Simulation summary

compound & system & functional & remark & ionisation energy (mean of both faces) [eV] & electron affinity (mean of both faces) [eV] & computed band gap (counting any surface states) [eV] \\
\hline
vacuum-separated HfO$_2$ (101) slab containing 5 cation planes and constructed from the tetragonal structure (space group P42/nmc) & orientation given for a 3.6 × 3.6 × 5.2 Å bulk cell, top and bottom each with 4 × (O exchanged for 2 F) per 45 Å² & one-shot HSE06 on r²SCAN+rVV10 orbitals and geometries & not checked against measurements; it may have no barrier to the lower form; only metastable; the k-mesh can miss a band edge & 10.51 & 3.95 & 6.55 \\
free-standing (001) slab of monoclinic (P21/c) ZrO$_2$ with 7 cation layers & clean surface & HSE06 on r²SCAN+rVV10 geometries & not checked against measurements; the k-mesh can miss a band edge & 8.02 & 3.00 & 5.03 \\